DFT results

- C54 titanium disilicide, +1% biaxial strain in the (010) plane: HISS density of states N(E) averaged over approximately EF ± 0.2 eV 0.273 states/eV per atom
- CdSnAsSb (R3m), on the lattice of ZnSnAsSb: r2SCAN+D3(BJ) density of states N(E) averaged over approximately EF ± 0.2 eV 0.037 states/eV per atom
- Sr2CuO3 (distrontium cuprate) (Immm), +2% biaxial strain in the (010) plane: rMS-RPBEl density of states N(E) averaged over approximately EF ± 0.2 eV 0.125 states/eV per atom, strain energy Es 5.984 meV atom⁻¹, average in-plane normal stress (+ tensile, − compressive) 3.358 GPa
- YTiZr (P3m1), on the lattice of YScZr: DFT-LDA density of states N(E) averaged over approximately EF ± 0.2 eV 1.742 states/eV per atom, average band velocity magnitude at EF 2.326 10⁵ m/s
- NiB (Cmcm), +4.5% shear strain between [100] and [010]: r2SCAN meta-GGA density of states N(E) averaged over approximately EF ± 0.2 eV 0.272 states/eV per atom, average band velocity magnitude at EF 4.835 10⁵ m/s, strain energy Es 6.873 meV atom⁻¹, shear component of the stress tensor 6.205 GPa
- Sc2CuSi2 (P4/mbm): DFT (PBEsol) density of states N(E) averaged over approximately EF ± 0.2 eV 0.563 states/eV per atom, polycrystalline shear modulus in the Voigt-Reuss-Hill approximation 73.01 GPa, polycrystalline Young's modulus (Hill) 180.2 GPa, elastic stiffness coefficient c11 171.5 GPa, elastic stiffness coefficient c12 68.53 GPa, elastic stiffness coefficient c13 86.17 GPa
- Hf2ZrCN2 (P3m1): HSE06 hybrid DFT density of states N(E) averaged over approximately EF ± 0.2 eV 0.223 states/eV per atom
- Sc4Au3In (R-3m), at 1.5 GPa: rMS-RPBEl density of states N(E) averaged over approximately EF ± 0.2 eV 0.650 states/eV per atom
- Mg4Cu3Ga (P4/mmm), on the lattice of Mg4Au3Ga: rVV10 (remark: doubtful) density of states N(E) averaged over approximately EF ± 0.2 eV 0.353 states/eV per atom
- Pd2CuAs (Fm-3m): PBEsol+SOC density of states N(E) averaged over approximately EF ± 0.2 eV 0.431 states/eV per atom, average band velocity magnitude at EF 6.178 10⁵ m/s
- Pd7Hg (Fm-3m): mBEEF density of states N(E) averaged over approximately EF ± 0.2 eV 1.442 states/eV per atom
- V2Nb3N5 (P-6m2), on the lattice of Ta2Nb3N5: HSE06 hybrid DFT density of states N(E) averaged over approximately EF ± 0.2 eV 0.043 states/eV per atom
- MgCuZn2 (I4/mmm): SCAN density of states N(E) averaged over approximately EF ± 0.2 eV 0.218 states/eV per atom, average band velocity magnitude at EF 11.27 10⁵ m/s
- HfTiZn (P4/nmm): DFT (PBEsol) density of states N(E) averaged over approximately EF ± 0.2 eV 1.246 states/eV per atom, polycrystalline shear modulus in the Voigt-Reuss-Hill approximation 22.85 GPa, polycrystalline Young's modulus (Hill) 64.06 GPa, elastic stiffness coefficient c11 124.8 GPa, elastic stiffness coefficient c12 108.0 GPa, elastic stiffness coefficient c13 91.38 GPa
- TiPt2Se6 (P-3m1), at 2 GPa: rVV10 density of states N(E) averaged over approximately EF ± 0.2 eV 0.299 states/eV per atom
- Cu2GeS3 (copper germanium sulfide) (Imm2), -2.25% uniaxial strain along [010], other dimensions held: TM density of states N(E) averaged over approximately EF ± 0.2 eV 0.081 states/eV per atom
- CaLa2YRu (P4/mmm), on the lattice of SrLa2YRu: DFT (PBEsol) density of states N(E) averaged over approximately EF ± 0.2 eV 1.081 states/eV per atom, isotropically averaged Drude plasma energy 3.170 eV, in-plane Drude plasma frequency 3.184 eV, intraband plasma frequency ωp (E ∥ c) 3.142 eV, ⟨ρλ⟩ (orientational average) 18.70 10⁻¹⁶ Ω m², ρ0λ within the basal plane 19.29 10⁻¹⁶ Ω m²
- Au2CdSnTe4 (I-42m): DFT (PBEsol) density of states N(E) averaged over approximately EF ± 0.2 eV 0.141 states/eV per atom, polycrystalline shear modulus in the Voigt-Reuss-Hill approximation 14.02 GPa, polycrystalline Young's modulus (Hill) 38.48 GPa, elastic stiffness coefficient c11 61.47 GPa, elastic stiffness coefficient c12 44.97 GPa, elastic stiffness coefficient c13 44.85 GPa
- MnFe2 (Cmcm), +1.2% biaxial strain in the (100) plane: HSE06 hybrid DFT density of states N(E) averaged over approximately EF ± 0.2 eV 0.753 states/eV per atom, strain energy Es 6.207 meV atom⁻¹, average in-plane normal stress (+ tensile, − compressive) 8.132 GPa
- LaCo2B2 (I4/mmm), at 12 GPa: DFT-LDA density of states N(E) averaged over approximately EF ± 0.2 eV 0.399 states/eV per atom
- Zr3MnO (Pm-3m): DFT (PBEsol) density of states N(E) averaged over approximately EF ± 0.2 eV 0.854 states/eV per atom, electron spin polarization in an energy window around EF -18.17 %, maximum local spin moment 3.394 μ_B
- Mg5Pd (P-62m): revTPSS density of states N(E) averaged over approximately EF ± 0.2 eV 0.377 states/eV per atom
- B1 zirconium carbide, +3% biaxial strain in the (110) plane: LDA+SOC density of states N(E) averaged over approximately EF ± 0.2 eV 0.157 states/eV per atom, average band velocity magnitude at EF 5.344 10⁵ m/s
- InGdPtGe2 (I-4m2): r2SCAN meta-GGA density of states N(E) averaged over approximately EF ± 0.2 eV 0.500 states/eV per atom, electron spin polarization in an energy window around EF -3.71 %, elastic stiffness coefficient c11 152.7 GPa, elastic stiffness coefficient c12 74.33 GPa, elastic stiffness coefficient c13 79.76 GPa, elastic stiffness coefficient c33 115.5 GPa
- Sc2MoAl2Ga (C2/m), +1.8% shear strain between [010] and [100]: HSE06 hybrid DFT density of states N(E) averaged over approximately EF ± 0.2 eV 0.520 states/eV per atom, strain energy Es 1.592 meV atom⁻¹, shear component of the stress tensor 1.591 GPa
- ZrAuIn (P63/mmc): rSCAN density of states N(E) averaged over approximately EF ± 0.2 eV 0.341 states/eV per atom
- ZrNbCSi (P-3m1), on the lattice of ZrNbCGe: SG4 density of states N(E) averaged over approximately EF ± 0.2 eV 0.376 states/eV per atom
- TiAu4 (I4/m), +0.75% uniaxial strain along [100]: r2SCAN meta-GGA density of states N(E) averaged over approximately EF ± 0.2 eV 0.643 states/eV per atom, strain energy Es 0.221 meV atom⁻¹, σ (uniaxial, tension positive) 0.607 GPa
- In2SnSTe2 (P3m1), on the lattice of In2GeSTe2: DFT (PBEsol) density of states N(E) averaged over approximately EF ± 0.2 eV 0.503 states/eV per atom
- Hf3TaN (Pm-3m): r2SCAN+SOC density of states N(E) averaged over approximately EF ± 0.2 eV 0.519 states/eV per atom
- KNaTl2Si2 (P4mm): DFT (PBEsol) (remark: doubtful) density of states N(E) averaged over approximately EF ± 0.2 eV 0.266 states/eV per atom
- YOsGe3 (I4mm): MS2 density of states N(E) averaged over approximately EF ± 0.2 eV 0.338 states/eV per atom